First-principles data

crystal; space group; functional; result
CrB-type GaSc; -; r2SCAN; density of electronic states at εF 0.65 per eV per atom
Sn4Hf5; No. 193; r2SCAN; "average Bader charge of Hf 1.09 e; average Bader charge of Sn -1.36 e"
Ga2Ba3Ge4; No. 12; r2SCAN; "interband part of Im ε(ω) at a photon energy of 3 eV 15; interband part of Im ε(ω) at a photon energy of 5 eV 7.9"
AuAgPd; No. 12; r2SCAN; density of electronic states at εF 0.30 per eV per atom
Al2RhMg; No. 63; r2SCAN; density of electronic states at εF 0.38 per eV per atom
PuZnPN; R-3m; r2SCAN; "mean Pu Bader volume 17.9 Å³; mean Zn Bader volume 12.8 Å³; mean P Bader volume 22.1 Å³; mean N Bader volume 13.2 Å³"
Sc3ZrRh4; R-3m; r2SCAN; "interband part of Im ε(ω) at a photon energy of 3 eV 7.4; interband part of Im ε(ω) at a photon energy of 5 eV 13"
GaRh4Mg2Ge; No. 123; r2SCAN; "interband part of Im ε(ω) at a photon energy of 3 eV 12; interband part of Im ε(ω) at a photon energy of 5 eV 5.4"
GaSeCl; Pmn21; r2SCAN+rVV10; occupied Cl 3p band center relative to the valence band maximum -1.63 eV
Ga6NiCa; No. 123; r2SCAN; bulk modulus K 79 GPa
C7H9CuMo3N5O10; No. 11; HSE06; theoretical smallest direct band-gap energy Eg,dir 2.93 eV
AuMg5; No. 65; r2SCAN; "bare plasma frequency ωpl 6.94 eV; vF,rms 11.2 ×10⁵ m/s; ρ0 × λ 11.8 ×10⁻¹⁶ Ω m²; ωp,min 6.48 eV; largest principal plasma frequency 7.20 eV; ρ0λ along the best axis 11.0 ×10⁻¹⁶ Ω m²"